Calculated properties

Crystal  Space group  Theory  Crystal lattice energy [kJ mol⁻¹]  Lattice energy without the van der Waals correction [kJ mol⁻¹]
S4O12  P-421c  r²SCAN+D4  100.7  36.8